Simulation summary

Within DFT (PBE), a Sn3Ge2Si(11-20) slab (P3m1) (film thickness: 6.4 Å, termination: H) is found to have an electron affinity of 3.83 eV.
In the lab, bulk InSb (zincblende, F-43m) shows a band gap of 0.18 eV (298 K). The (110) surface of zinc-blende InSb (F-43m) (13.7 Å film) was studied in DFT (r2SCAN), where its calculated band gap equals 0.89 eV.
Within PET-OMAD-S (machine-learned potential), a hexagonal CsMgCl3(11-20) slab (P63/mmc) (film 14.9 angstroms in thickness) is found to have a surface energy of 0.15 J/m2.
Within PET-OMat-S (machine-learned potential), a K4ZnP2(11-20) slab (R-3m) (film 11.2 angstroms in thickness) is found to have a surface energy of 0.26 J/m2.
Within DFT (LDA), a neutral S vacancy (site 5 of 7) in Ta3NbS7Se (P3m1) (36-atom cell, from the pure elements) (remark: doubtful: it includes the strain energy of another functional's geometry) is found to have a formation energy of 3.09 eV.
Zn substituting for Ga in InGa2As2Sb (Cm) (under -1% of biaxial strain in the (001) plane (on the ordered crystal's own axes), 1 in 10) was studied in MACE-MPA-0 (machine-learned potential), where its substitution energy equals 0.02 eV.
Within DFT (PBEsol), a MgZnNF(11-20) slab (P-6m2) (film 5.3 angstroms in thickness) is found to have a mean distance to the nearest neighbour of 1.957 Å, a distance between the film's outermost nuclei of 3.815 Å and a shortest distance between two atoms of 1.869 Å.
A lead-for-scandium substitution in AuScO2 (R-3m) (1-in-7 replacement) was studied in DFT (PBE) (remark: doubtful), where its net spin moment of the cell equals 1 μB.
ordered Al0.5In0.5P (P-4m2) was studied in PET-OMat-S (machine-learned potential), where its elastic Debye temperature equals 374.6 K.
ordered Cd0.8Hg0.2S (I-4m2) was studied in PET-OMAD-S (machine-learned potential), where its elastic constant C44 equals 24.43 GPa, its Poisson's ratio (Hill average) equals 0.376, its longitudinal speed of sound in a polycrystal equals 3.879 km/s, its transverse speed of sound in a polycrystal equals 1.729 km/s and its elastic Debye temperature equals 199.0 K.
a Co2NiSi6(100) slab (I4/mmm) (film 3.8 angstroms in thickness) was studied in DFT (PBEsol), where its work function equals 4.86 eV.
Within PW91, an InScNBi(11-20) slab (P3m1) (film 5.3 angstroms in thickness) (remark: doubtful: it includes the strain energy of another functional's geometry) is found to have a surface energy of -0.14 J/m2.
An atomically thin sheet of Bi3SbTe3Se3 was studied in SevenNet-l3i5 (machine-learned potential), where its formation energy equals -0.28 eV/atom.
Neutral antisite potassium on the rubidium sublattice in KRbSn2O3 (R-3m) (28-atom host supercell) was studied in DFT (LDA), where its mean outward shift of the defect site's first shell of neighbours equals -0.074 Å and its largest shift of a host atom equals 0.083 Å.
Within HSE06@PBE, an atomically thin sheet of SnPtS2Se2 (Pm) (1 ML) (remark: doubtful) is found to have an ionization energy of 5.91 eV.
Within hybrid DFT (HSE06), an atomically thin sheet of BiScSTe2 (R3m) (thickness of 2 layers) is found to have a calculated band gap of 0.33 eV.